Simulation summary

Formula  Space group  System  Theory  Distance from the Be atom to its nearest neighbour, O (charge +2) [Å]  Displacement of the Be atom from the lattice site (charge +2) [Å]  Distance from the Be atom to its nearest neighbour, O (charge +1) [Å]  Displacement of the Be atom from the lattice site (charge +1) [Å]  Distance from the Be atom to its nearest neighbour, O (charge 0) [Å]  Displacement of the Be atom from the lattice site (charge 0) [Å]
ordered inverse spinel Zn$_{2}$SnO$_{4}$  #91  beryllium replacing zinc, at the 4a Wyckoff position with 6 O nearest neighbours, average distance 2.13 Å  HSE  1.61  0.63  1.57  0.84  1.58  0.73